First-principles data

[r²SCAN+SOC] W2Mo4AlGa in P-1, ordered variant in P-1 (remark: doubtful: it includes the strain energy of another functional's geometry): energy per atom referenced to the Pmmm atomic arrangement = -0.697 meV per atom
[MACE-MPA-0 (machine-learned potential)] W2NiPt in Cmcm: energy per atom referenced to the Pmmm atomic arrangement = 5.240 meV per atom
[vdW-DF3-opt1] Y2ScInN4 in Pmm2 (remark: doubtful: it includes the strain energy of another functional's geometry): energy per atom referenced to the Pmmm atomic arrangement = -17.40 meV per atom
[DFT (PBEsol)] PbCdSn2TeSe3 in Fmmm: energy per atom referenced to the Pmmm atomic arrangement = 3.607 meV per atom